Simulation summary

compound; space group; case; theory; result
Sc₂InN₃; I4/mmm; under uniaxial strain of +0.75% in the [110] direction; PBEsol; "total energy per atom referenced to zero strain 0.521 meV/atom; uniaxial stress (+ tensile, − compressive) 2.206 GPa"
ordered MgS₀.₅Te₀.₅; P3m1; +2% biaxial strain parallel to (11-20), zero out-of-plane strain; PBEsol; "total energy per atom referenced to zero strain 5.876 meV/atom; half-trace of the in-plane stress tensor (compression negative) 1.816 GPa"
ZrSnS₄; -; 2D sheet, +1.6% in-plane uniaxial strain perpendicular to the shortest lattice vector; PET-MAD-S 1.6 (machine-learned potential); "total energy per atom referenced to zero strain 2.003 meV/atom; uniaxial membrane stress (negative in compression) 0.979 N/m"
ordered PbS₀.₆Se₀.₄; R-3m; +4.5% equibiaxial strain in (0001); PET-OMAD-S (machine-learned potential); "total energy per atom referenced to zero strain 17.76 meV/atom; half-trace of the in-plane stress tensor (compression negative) 2.390 GPa"
Cs₂CdSe₂O₆; R-3m; -0.75% equibiaxial strain in (10-10); PET-OMat-S (machine-learned potential); "total energy per atom referenced to zero strain 0.420 meV/atom; half-trace of the in-plane stress tensor (compression negative) -0.454 GPa"
Hf₂ZrTiO₈; I-42m; under uniaxial strain of +1.6% in the [100] direction; PET-OMAD-S (machine-learned potential); "total energy per atom referenced to zero strain 2.481 meV/atom; uniaxial stress (+ tensile, − compressive) 4.703 GPa"
rock-salt CdTe; -; +0.5% equibiaxial strain in (001); SevenNet-l3i5 (machine-learned potential); "total energy per atom referenced to zero strain 0.347 meV/atom; half-trace of the in-plane stress tensor (compression negative) 0.381 GPa"
HfZrSeS3O2; -; sheet, +1% biaxial strain in its plane; PET-OMat-S (machine-learned potential); "total energy per atom referenced to zero strain 1.574 meV/atom; mean in-plane 2D stress (positive = tensile) 1.130 N/m"